RPBE on rescaled r²SCAN geometries predicts that one additional O atom incorporated in an amorphous Ir45Ta55 matrix (one simulation cell, preferred (lowest-energy) site, with Ta at 2.10, 2.12, 2.16, 2.23, 2.50 Å, ZPE neglected) (remark: not checked against measurements; the glass itself settled at a site, which makes this unsure; a most stable site has a host atom moved to another place, and a lower one may have been missed; a learned potential made the glass) has a dissolution energy per atom from gaseous triplet O2 at the most stable site of -3.48 eV. PBEsol on rescaled r²SCAN geometries gives one additional He atom incorporated in an amorphous Ti35Al15N50 matrix (no ZPVE, mean of per-cell values) (remark: not checked against measurements; the glass itself settled at a site, which makes this unsure; a most stable site has a host atom moved to another place, and a lower one may have been missed; a learned potential made the glass) an E_sol per atom at the most stable site, He gas reference of 0.62 eV. PBEsol on rescaled r²SCAN geometries predicts that an extra O atom in amorphous TiSi (in one cell, at the most stable site, with nearby atoms Ti 1.99, Ti 2.01, Ti 2.01, Ti 2.03 Å away, without zero-point energy) (remark: not checked against measurements; a site's energy may be too low, if the glass itself settled; a most stable site has a host atom moved to another place, and a lower one may have been missed; a learned potential made the glass) has a dissolution energy per atom from gaseous triplet O2 at the most stable site of -4.15 eV. RPBE on rescaled r²SCAN geometries predicts that one additional Ar atom incorporated in an amorphous Ta4N5 matrix (in one cell, at the most stable site, with nearby atoms Ta 2.57, N 2.67, N 2.90, N 2.92, N 2.93, Ta 2.94, Ta 3.15, Ta 3.21, Ta 3.23 Å away, without zero-point energy) (remark: not checked against measurements; a most stable site has a host atom moved to another place, and a lower one may have been missed; a learned potential made the glass) has an E_sol per atom at the most stable site, Ar gas reference of 3.13 eV. RPBE on rescaled r²SCAN geometries predicts that one additional Cl atom incorporated in an amorphous Ta75Si25 matrix (one supercell, lowest-energy site, neighbors Ta 2.35, Ta 2.38, Ta 2.38, Ta 2.40, Ta 2.47, Ta 2.48 Å, no zero-point energy) (remark: not checked against measurements; the glass itself settled at a site, which makes this unsure; a most stable site has a host atom moved to another place, and a lower one may have been missed; a learned potential made the glass) has an E_sol (most stable site, per atom, vs. Cl2 gas) of 1.05 eV. RPBE on rescaled r²SCAN geometries predicts that one additional F atom incorporated in an amorphous Cu50Ta50 matrix (no ZPVE, mean of per-cell values) (remark: not checked against measurements; a learned potential made the glass) has an E_sol (most stable site, per atom, vs. F2 gas) of -1.96 eV. PBEsol on rescaled r²SCAN geometries gives one additional S atom incorporated in an amorphous WN matrix (most favorable site in a single supercell, 2.34, 2.44 and 2.53 Å from nearby W atoms, zero-point energy not included) (remark: not checked against measurements; a learned potential made the glass) a dissolution energy per atom from gaseous triplet S2 at the most stable site of -1.09 eV. RPBE on rescaled r²SCAN geometries predicts that one additional He atom incorporated in an amorphous Ta2N matrix (in one cell, at the most stable site, with nearby atoms N 2.24, Ta 2.25, N 2.42, N 2.45, N 2.50, Ta 2.81 Å away, without zero-point energy) (remark: not checked against measurements; a cell of the glass isn't fully settled; a learned potential made the glass) has an E_sol per atom at the most stable site, He gas reference of 1.31 eV. DFT-r2SCAN gives an extra Cl atom in amorphous Ta4N5 (in one cell, at the most stable site, with nearby atoms Ta 2.48, Ta 2.54, Ta 2.59, Ta 2.64, Ta 2.67, N 2.76, N 2.81 Å away, without zero-point energy) (remark: not checked against measurements; a most stable site has a host atom moved to another place, and a lower one may have been missed; a learned potential made the glass) an E_sol (most stable site, per atom, vs. Cl2 gas) of -0.66 eV. DFT-r2SCAN predicts that an extra Cl atom in amorphous Ta50Si20N30 (mean over cells, without zero-point energy) (remark: not checked against measurements; a site's energy may be too low, if the glass itself settled; a most stable site has a host atom moved to another place, and a lower one may have been missed; the glass itself settled at a site, which makes this unsure; a learned potential made the glass) has an E_sol (most stable site, per atom, vs. Cl2 gas) of -0.18 eV.